Computed values

TiMo2NiP4 (#164)
functional: r2SCAN
imaginary part of the interband dielectric function at 3 eV: 16
imaginary part of the interband dielectric function at 5 eV: 12

Ti2TaC2 (#15)
functional: r2SCAN
imaginary part of the interband dielectric function at 0.5 eV: 38
imaginary part of the interband dielectric function at 0.75 eV: 27
imaginary part of the interband dielectric function at 1 eV: 22
imaginary part of the interband dielectric function at 1.25 eV: 19
imaginary part of the interband dielectric function at 1.5 eV: 18
imaginary part of the interband dielectric function at 2 eV: 19

Co3InSn2 (#191)
functional: r2SCAN
imaginary part of the interband dielectric function at 0.5 eV: 39
imaginary part of the interband dielectric function at 0.75 eV: 51
imaginary part of the interband dielectric function at 1 eV: 29
imaginary part of the interband dielectric function at 1.25 eV: 25
imaginary part of the interband dielectric function at 1.5 eV: 23
imaginary part of the interband dielectric function at 2 eV: 17

ZrCr2 (#63)
functional: r2SCAN
imaginary part of the interband dielectric function at 0.5 eV: 89
imaginary part of the interband dielectric function at 0.75 eV: 63
imaginary part of the interband dielectric function at 1 eV: 45
imaginary part of the interband dielectric function at 1.25 eV: 35
imaginary part of the interband dielectric function at 1.5 eV: 29
imaginary part of the interband dielectric function at 2 eV: 25